First-principles data

According to rev-vdW-DF2, the reaction [CH3][N]1[SiH]2[N]([CH3])[C]12[CH3]* → cyclo[C(CH3)N(CH3)SiHN(CH3)]* on Ni/Si-terminated NiSi(010) (axes b < a < c) (remark: this method missed its lab check; a pose with a barely broken bond is lower; it probably has a faster way to split; an earlier saddle may be higher; further bonds break past the saddle; the top lies below the separated reactants or products) has an activation barrier from the adsorbed reactant of -0.02 eV.

According to rev-vdW-DF2, dissociation of adsorbed SiH$_{2}$I$_{2}$ into SiHI$_{2}$* and H* on Si-terminated CoSi$_{2}$(111) bearing 6.3 CH$_{2}$CHCH$_{2}$ per nm² (A = 1.12 nm²) (remark: this method missed its lab check on clean surfaces' barriers; the surface itself rearranges; the layer rearranges into a higher form than its reference, and a lower one may exist; the search may have missed a lower arrangement of the layer; the barrier may be too low, as DFT didn't follow the whole path) has an activation barrier from the adsorbed reactant of 1.88 eV and an energy of the transition state relative to the gas-phase reactant of 1.40 eV.

According to RPBE//rev-vdW-DF2, the reaction CH2* → CH* + H* on Al-terminated Ni2Al3(10-11) has an activation barrier from the adsorbed reactant of 1.39 eV.

At the r2SCAN+rVV10//rev-vdW-DF2 level, the dissociation of adsorbed TaI$_{5}$ into adsorbed TaI$_{4}$ and I on the H-covered, Si-terminated TaSi$_{2}$(10$\bar{1}$2) surface (13.8 H nm⁻²) (A = 1.53 nm²) (remark: the same calculation in rev-vdW-DF2 missed its lab check on clean surfaces' barriers; the surface itself rearranges; the layer rearranges into a higher form than its reference, and a lower one may exist) shows an activation barrier from the adsorbed reactant of 0.83 eV and an energy of the transition state relative to the gas-phase reactant of -0.51 eV.

According to RPBE//rev-vdW-DF2, the reaction O2* → 2 O* on Al-terminated NiAl(100) (remark: the path may rise further; it probably has a faster way to split; only an estimate, as no saddle converged) has an activation barrier from the adsorbed reactant of 0.03 eV and an energy of the transition state relative to the gas-phase reactant of -3.25 eV.

At the rev-vdW-DF2 level, CC(O)CO* → CC(C)O* + O* on Ir(100) (remark: this method missed its lab check) shows an activation barrier from the adsorbed reactant of 1.20 eV.

According to optB88-vdW//rev-vdW-DF2, the reaction Al(hfac)I* → AlI* + hfac* on Al/Cu-terminated η2-CuAl(001) (axes b < c < a) (hfac: hexafluoroacetylacetonate) (remark: the same calculation in rev-vdW-DF2 missed its lab check; the barrier may be too low, as DFT didn't follow the whole path) has an activation barrier from the adsorbed reactant of 1.60 eV.

According to RPBE//rev-vdW-DF2, the reaction RhCp(CO)2* → Rh(cyclo[CCHCHCHCH])(CO)2* + H* on Rh(211) precovered with 11.2 H per nm² (A = 1.78 nm²) (remark: an adsorbate's ring lies on the surface, and has nearly left its metal; the barrier may be too low, as DFT didn't follow the whole path; DFT didn't follow the whole path; the saddle is mainly another motion than the bond's breaking) has an activation barrier from the adsorbed reactant of 0.78 eV.

At the RPBE//rev-vdW-DF2 level, Mo(CH$_{3}$C(O)CHC(CH$_{2}$)O)(acac)* → Mo(acac)* + CH$_{3}$C(O)CHC(CH$_{2}$)O* on the Mo(111) surface (acac: acetylacetonate) (remark: close to its periodic image, so may depend on the cell's size; the barrier may be far too high, as the path may not begin at the reactant's lowest pose) shows an activation barrier from the adsorbed reactant of 0.57 eV.

According to rev-vdW-DF2, Zr–Cl bond cleavage in ZrCl* on Al-terminated D0₂₃-ZrAl$_{3}$(110) (remark: this method missed its lab check) has an activation barrier from the adsorbed reactant of 1.24 eV.

According to rev-vdW-DF2, the reaction Sc(Me-amd)(Cp)* → Sc(Me-amd)* + (Cp)* on Sc/Si-terminated ScSi(010) (axes c < a < b) (Me-amd: N,N'-dimethylacetamidinate) (remark: this method missed its lab check) has an activation barrier from the adsorbed reactant of 1.71 eV.

At the rev-vdW-DF2 level, the reaction Hf(HN(CH3)2)(N(CH3)2)Cp(NH)* → Hf(N(CH3)2)Cp(NH)* + HN(CH3)2* on Hf/N-terminated HfN(100) (remark: this method missed its lab check) shows an activation barrier from the adsorbed reactant of 0.07 eV.